Computed values

Calculations on MoCoSi [F-43m] (-1% biaxial strain in the (001) plane) with PBE yield an electronic density of states near the Fermi level (within about 0.2 eV) of 1.223 states/eV per atom, an average v_F of 1.962 10⁵ m/s, a spin polarization around the Fermi energy of 46.62 % and a largest local spin magnetic moment μ_spin of 0.474 μB. With r²SCAN, we obtain for NbFeSr2O6 [P4/mmm] (in the Sr2AlNbO6 lattice) an electronic density of states near the Fermi level (within about 0.2 eV) of 0.147 states/eV per atom, a spin polarization around the Fermi energy of -26.74 % and a largest local spin magnetic moment μ_spin of 3.712 μB. Calculations on CoFe3 [Cmmm] (uniaxially strained by -3% along [010]) with PBE yield an electronic density of states near the Fermi level (within about 0.2 eV) of 0.750 states/eV per atom, an average v_F of 3.546 10⁵ m/s, a spin polarization around the Fermi energy of -15.10 %, a largest local spin magnetic moment μ_spin of 2.480 μB and a uniaxial stress (+ tensile, − compressive) of -7.105 GPa. With TPSS, we obtain for SnGe2SeTe2 [P-3m1] an electronic density of states near the Fermi level (within about 0.2 eV) of 0.017 states/eV per atom. With revPBE+D3(BJ), we obtain for LiCs2AsBr6 [P4/mmm] an electronic density of states near the Fermi level (within about 0.2 eV) of 0.245 states/eV per atom. Calculations on GaInAsSb [R3m] with PBE+D3(BJ) yield an electronic density of states near the Fermi level (within about 0.2 eV) of 0.111 states/eV per atom. With PBEsol, we obtain for TaNbO4 [Cmmm] (at 12 GPa) an electronic density of states near the Fermi level (within about 0.2 eV) of 0.447 states/eV per atom. With AM05, we obtain for ZnGeSi2P4 [I-4] an electronic density of states near the Fermi level (within about 0.2 eV) of 0.243 states/eV per atom. Calculations on NaLiGa8 [C2/m] with r²SCAN yield an electronic density of states near the Fermi level (within about 0.2 eV) of 0.186 states/eV per atom. Calculations on MoNb2ZrN4 [P3m1] (in the ZrW2MoN4 lattice) with PBEsol yield an electronic density of states near the Fermi level (within about 0.2 eV) of 0.280 states/eV per atom. Calculations on Au2Sr [P6/mmm] ((0001)-plane biaxial strain: -1.5%) with r²SCAN yield an electronic density of states near the Fermi level (within about 0.2 eV) of 0.316 states/eV per atom, an average v_F of 8.262 10⁵ m/s, an elastic strain energy of 6.039 meV atom⁻¹ and an avg. in-plane stress (+ = tension) of -2.385 GPa. With PW91, we obtain for GaNiMn2N [P4/mmm] (strained +5.4% in shear between [001] and [100]) an electronic density of states near the Fermi level (within about 0.2 eV) of 0.545 states/eV per atom, a spin polarization around the Fermi energy of -1.57 % and a largest local spin magnetic moment μ_spin of 1.554 μB. Calculations on V2Pb2Te5 [P-3m1] with rVV10 yield an electronic density of states near the Fermi level (within about 0.2 eV) of 0.756 states/eV per atom, a spin polarization around the Fermi energy of 91.32 % and a largest local spin magnetic moment μ_spin of 2.085 μB. With WC, we obtain for CsCl-type CdAu ((110)-plane biaxial strain: -0.5%) an electronic density of states near the Fermi level (within about 0.2 eV) of 0.247 states/eV per atom and an average v_F of 15.07 10⁵ m/s. With vdW-DF-cx, we obtain for NbRe [Pm-3m] (at 4 gigapascals) an electronic density of states near the Fermi level (within about 0.2 eV) of 0.288 states/eV per atom and an average v_F of 8.107 10⁵ m/s. With PBE, we obtain for Cu3Cd3P4 [P-42m] an electronic density of states near the Fermi level (within about 0.2 eV) of 0.519 states/eV per atom. With PBE, we obtain for In2Au3 [P-3m1] (ε_biax = +2.4% in the (0001) plane, all other strains zero) an electronic density of states near the Fermi level (within about 0.2 eV) of 0.309 states/eV per atom, an elastic strain energy of 12.91 meV atom⁻¹ and an avg. in-plane stress (+ = tension) of 3.689 GPa. Calculations on CoPtFe2 [Cmmm] with r²SCAN yield an electronic density of states near the Fermi level (within about 0.2 eV) of 0.852 states/eV per atom, an average v_F of 3.313 10⁵ m/s, a spin polarization around the Fermi energy of -67.73 % and a largest local spin magnetic moment μ_spin of 2.961 μB. With PBE, we obtain for a 2D sheet of SnSTe an electronic density of states near the Fermi level (within about 0.2 eV) of 0.279 states/eV per atom. With WC, we obtain for a 2D sheet of NiO (-2.4% in-plane uniaxial strain perpendicular to the shortest lattice vector) an electronic density of states near the Fermi level (within about 0.2 eV) of 0.741 states/eV per atom, a spin polarization around the Fermi energy of -29.51 % and a largest local spin magnetic moment μ_spin of 0.774 μB. Calculations on Bi2AlGa [P3m1] (uniaxially strained by -0.8% along [0001]) with LDA (remark: doubtful: the k-mesh, or the interpolation on it, may be too coarse) yield an electronic density of states near the Fermi level (within about 0.2 eV) of 0.045 states/eV per atom. With optB88-vdW, we obtain for W3Ta2CN4 [Amm2] an electronic density of states near the Fermi level (within about 0.2 eV) of 0.332 states/eV per atom. With revPBE+D3(BJ), we obtain for SnCu2Ag [Pm] an electronic density of states near the Fermi level (within about 0.2 eV) of 0.251 states/eV per atom. With BLYP, we obtain for AuPd [R-3m] ((0001)-plane biaxial strain: +1.5%) an electronic density of states near the Fermi level (within about 0.2 eV) of 0.679 states/eV per atom, an average v_F of 4.663 10⁵ m/s, an elastic strain energy of 3.465 meV atom⁻¹ and an avg. in-plane stress (+ = tension) of 1.943 GPa.